{"compound": "CrCoRh4Ga2", "space_group": "P4/mmm", "method": "DFT (r2SCAN)", "formation energy [eV/atom]": -0.44}
{"compound": "SrPtSb", "space_group": "I41md", "method": "r2SCAN+rVV10", "interband ε2 (0.5 eV)": 35, "interband ε2 (0.75 eV)": 14, "interband ε2 (1 eV)": 15, "interband ε2 (1.25 eV)": 7.4, "interband ε2 (1.5 eV)": 16, "interband ε2 (2 eV)": 13}